Simulation summary

Within PET-MAD-S 1.6 (machine-learned potential), Mg4Te3S [P-43m, #215] is found to have a bulk modulus of 40 GPa. Within EAM (force field), FeNiPd7 [Fmm2, #42] is found to have a bulk modulus of 190 GPa. Within HSE06+D3(BJ), Sb2N2TeSe [P-1, #2] (remark: doubtful: the cell isn't fully relaxed) is found to have a bulk modulus of 9 GPa. CuInSiTe4 [I-4] was studied in MACE-MPA-0 (machine-learned potential), where its bulk modulus equals 27 GPa. KYIn2I3Cl3 [P1, #1] was studied in PET-OMAD-S (machine-learned potential), where its bulk modulus equals 13 GPa. Within HSE06, ZrGaZn2 [I4/mmm, #139] is found to have a bulk modulus of 94 GPa. Within PBEsol, LaY2LuO6 [P3m1] is found to have a bulk modulus of 145 GPa. cubic Mg2Ge was studied in r2SCAN, where its bulk modulus equals 57 GPa. Experimentally, it has a bulk modulus of 54.6 GPa (Voigt average from measured stiffnesses). Within CHGNet 0.3.0 (machine-learned potential), Hg2MoWO8 [C2, #5] is found to have a bulk modulus of 50 GPa. Y2ZnFe3 [R-3m] was studied in PET-OMat-S (machine-learned potential), where its bulk modulus equals 75 GPa. Sr2OIBr [Ima2] was studied in PBEsol, where its bulk modulus equals 28 GPa. Y2MoO6 [I-42m, #121] was studied in PBEsol, where its bulk modulus equals 132 GPa. Within CAM-B3LYP, Li2CaThTe4 [P2/m, #10] is found to have a bulk modulus of 29 GPa. ZnThN2 [Pmmn, #59] was studied in rVV10+SOC, where its bulk modulus equals 100 GPa. MgSc3Co2 [P4/mmm, #123] was studied in r2SCAN, where its bulk modulus equals 72 GPa. Rh5Sb3 [Cmmm, #65] was studied in PBEsol, where its bulk modulus equals 184 GPa.